## Ba3MgSb2O9 in P63/mmc, K on Ba's site, site 4f at 1/3 2/3 0.09
r²SCAN with HSE06 band edges results
remark: further charges may be stable
zero phonon line (electron capture at charge 0): 4.04 eV
relaxation energy (electron capture at charge 0): 1.12 eV
mean phonon energy (electron capture at charge 0): 51 meV
lower bound on the Huang Rhys factor (electron capture at charge 0): 22.1
classical barrier to nonradiative capture (electron capture at charge 0): 1.89 eV
emission peak if radiative (electron capture at charge 0): 2.92 eV

## Ag$_{2}$Al$_{2}$Te$_{3}$Se in C2, #5, Se-on-Al antisite
r²SCAN+rVV10 with HSE06 band edges results
zero phonon line (electron capture at charge 0): 1.22 eV
relaxation energy (electron capture at charge 0): 0.35 eV
mean phonon energy (electron capture at charge 0): 20 meV
lower bound on the Huang Rhys factor (electron capture at charge 0): 17.4
classical barrier to nonradiative capture (electron capture at charge 0): 0.53 eV
emission peak if radiative (electron capture at charge 0): 0.86 eV

## CuAlSeS in I2$_{1}$2$_{1}$2$_{1}$, #24, Al-site Si
r²SCAN with HSE06 band edges results
remark: further charges may be stable
zero phonon line (hole capture at charge -1): 1.97 eV
relaxation energy (hole capture at charge -1): 0.68 eV
mean phonon energy (hole capture at charge -1): 18 meV
lower bound on the Huang Rhys factor (hole capture at charge -1): 37.7
classical barrier to nonradiative capture (hole capture at charge -1): 0.62 eV
emission peak if radiative (hole capture at charge -1): 1.30 eV

## double perovskite Ba$_{2}$YTaO$_{6}$ in Fm$\bar{3}$m, #225, Ta monovacancy
r²SCAN with HSE06 band edges results
remark: The perfect crystal gains by a distortion that a defect or a carrier set off in another calculation, so it is probably unstable at 0 K, and these numbers are for the undistorted form
zero phonon line (electron capture at charge -1): 2.70 eV
relaxation energy (electron capture at charge -1): 2.89 eV
mean phonon energy (electron capture at charge -1): 36 meV
lower bound on the Huang Rhys factor (electron capture at charge -1): 80.2
classical barrier to nonradiative capture (electron capture at charge -1): 0.00 eV